DFT results

Compound & Symmetry & Theory & Volume [Å³/atom] \\
\hline
Mo$_5$W & C2/m, No. 12 & PBEsol & 15.4 \\
Al$_2$Cl$_3$F$_3$ & Fmmm, No. 69 & r2SCAN & 17.2 \\